First-principles data

Formula, Space group, Case, Functional, Result
Mg2In2O5, R3m, uniaxially strained by +1.5% along [0001], TASK, theoretical band gap 3.02 eV
As4Se2S, R-3m, at 1.5 gigapascals, r2SCAN+D3(BJ), lattice constant a 3.692 Å; lattice constant c 38.14 Å; density 5.418 g/cm³; mean distance to the nearest neighbour 2.576 Å; mean distance from the As site to its first shell of neighbours 2.588 Å
Ca4Ag, I4/m, -, DFT (PBEsol), formation energy -0.11 eV/atom
Ru2GeAl, P4/mmm, -, hybrid DFT (HSE06), formation energy -0.69 eV/atom